Formula & Symmetry & System & Method & Remark & LTC at 300 K with the defect modelled solely by changes in interatomic force constants [W/m·K] \\
\hline
3C-SiC & F-43m & Be on C's site, charge +4, Be relaxed off the site, like an interstitial beside a vacancy, no free-carrier scattering, 1e20 defects/cm³ & PBEsol (partly with r²SCAN force constants) + T-matrix and Boltzmann transport & the same calculation in r2SCAN missed its lab check on dopants that give free carriers; the defect's scattering is probably a little low; may not be converged in the phonon mesh; from a small supercell, whose images affect the defect strongly & 204 \\